Computed values

RuNi2Al3 [P-3m1] | MACE-MPA-0 (machine-learned potential) | C44 57.45 GPa | Poisson's ratio ν_H in the Hill approximation 0.331 | polycrystalline longitudinal sound velocity 6.386 km/s | shear sound speed (polycrystalline) 3.208 km/s | Debye characteristic temperature from elastic data 459.7 K
Pb2TiSiO6 [P4/mmm] | r2SCAN meta-GGA | volume 11.3 Å3/atom